Calculated properties

monoclinic PbThF8 [Pc, no. 7] / r2SCAN+rVV10 / net magnetization 0.0 μB per atom
monoclinic Cd2PCl2 [C2/m, no. 12], spin-restricted / DFT-r2SCAN / theoretical density 4.46 g cm⁻³ / cohesion energy 2.51 eV atom⁻¹
Ti5Ge3 [P63/mcm], interstitial He / DFT-r2SCAN / binding energy of a single interstitial He atom -2.15 eV / lattice volume expansion due to a single helium interstitial 4.7 Å3 / M_tot(host cell + one He atom) − M_tot(host cell) 0.00 μB
hexagonal PaIr3B2 [P6/mmm, no. 191] / DFT-PBEsol / atomic volume 13 A^3/atom